Calculated properties

[r2SCAN meta-GGA] Li2InBiTe4 (P2/m): average distance from the In site to its 6 nearest neighbors = 3.023 Å
[HSE06 hybrid DFT] B2Al4P5As (P3m1), (0001)-plane biaxial strain: +1.5%: computed minimum direct band gap = 1.366 eV, energy relative to the unstrained structure = 4.942 meV per atom, average in-plane stress (σxx + σyy)/2 (tensile > 0) = 2.887 GPa
[rVV10] BiSbTe5 (Cm), ε = -3% along [010], all other strain components zero (remark: without LO-TO splitting): highest optical phonon frequency at Γ = 162 cm^-1
[DFT-LDA] 1T-TiSe2 (P-3m1): near-Fermi-level density of states (DOS, window half-width ≈ 0.2 eV) = 0.349 states/eV per atom, average Fermi velocity = 4.426 10⁵ m/s